* zinc-blende ZnO: PBE0@PBE calculated band gap E$_g$ 3.16 eV; vs observed: band gap 3.27 eV (zinc blende)
* zinc hexafluorostannate (space group Pm, no. 6), under biaxial strain of -4.5% in the (100) plane, other dimensions fixed: PBE direction-averaged in-plane stress σ$_{ip}$ (positive for tension) -6.433 GPa